DFT results

Crystal; Space group; Case; Theory; Remark; Result
IrPtGe4; -; film with its surfaces parallel to the (110) planes, approximately 8 Å thick, with Ru on the outermost Ir sites; DFT (PBEsol); -; "average nearest-neighbour interatomic distance 2.502 angstrom; height difference Δz between the highest and lowest atoms 6.407 angstrom; nearest-neighbour distance from a substitution site to the rest of the slab 2.454 angstrom"
D019 Ti3Sn (10-11) surface; P63/mmc; film thickness 6.9 Å; HSE06 hybrid DFT; -; calculated band gap 0.0 eV
tetragonal ordered Hf0.5Zr0.5NbSi; I4mm; -; DFT-LDA; doubtful: it includes the strain energy of another functional's geometry; ΔEf -0.8 eV/atom
trigonal BaMgAu2Al2 (11-20) surface; P-3m1; film thickness 9.0 Å; HSE06 hybrid DFT; -; DOS within ~0.2 eV of EF 0.344 states/eV per atom
monoclinic BiSb5Se6Te3; Cm; nanosheet, 2 monolayers; rMS-RPBEl; -; calculated minimum direct band gap 0.658 eV
hexagonal V2ZnN (10-10) surface; P63/mmc; film thickness 9.9 Å; HISS; doubtful: it includes the strain energy of another functional's geometry; surface energy 2.7 J/m²
TaPd3; -; film with its surfaces parallel to the (10-10) planes, ~14 Å slab cut parallel to {10-10} of the hexagonal parent structure, with Pt occupying the outermost Pd sites; HSE06 hybrid DFT; -; calculated band gap 0.0 eV
trigonal ordered Zr0.5Ti1.5CS (11-20) surface; P3m1; film thickness 8.1 Å; r2SCAN meta-GGA; -; work function φ 3.6 eV